r²SCAN gives InAl4BN6 (space group Cm) a formation energy of -1.1 eV/atom.